ZnFe2CrN [P4/mmm] by r2SCAN → E_f -0.06 eV per atom
CaOBr [C2/m] by revTPSS (remark: doubtful: it includes the strain energy of another functional's geometry) → E_f -2.07 eV per atom